First-principles data

tetragonal Co$_3$NiSi$_8$ (P4/mmm)
functional: HISS
density of states N(E) averaged over approximately E$_F$ ± 0.4 eV: 0.198 states/eV per atom

triclinic B$_2$C$_{13}$Mo$_{10}$Zr$_{10}$ (P1), well-separated dopants
functional: PBEsol
density of states N(E) averaged over approximately E$_F$ ± 0.4 eV: 0.445 states/eV per atom

tetragonal Fe$_8$V (I4/mmm)
functional: r2SCAN-L
remark: doubtful
density of states N(E) averaged over approximately E$_F$ ± 0.4 eV: 0.675 states/eV per atom
spin polarization around the Fermi energy: -7.13 %
maximum site-projected spin moment: 2.402 μ_B

L12 Ir$_3$Ti, In$_\text{Ir}$, 1 out of 24
functional: HSE06
density of states N(E) averaged over approximately E$_F$ ± 0.4 eV: 0.439 states/eV per atom